First-principles data

SiO2/Si(001) stack (structure 2), Si atom (bonded to 1 O at 1.66 Å and 3 Si at 2.33 to 2.47 Å; 1.4 Å from the defect's centre; 0.3 Å into the amorphous SiO2 from the interface) at an O vacancy (charge 0; 1.4 Å into the amorphous SiO2 from the interface) in a stack | r2SCAN ΔSCF on HSE06 geometries (remark: atoms' shifts narrowly missed their lab check; one small model of the interface; the frozen core made Si's shifts 12% too large in test molecules; includes this model's interface dipole) | core-level Si 2p binding-energy shift (relative to the mean line inside the Si without the defect) 1.21 eV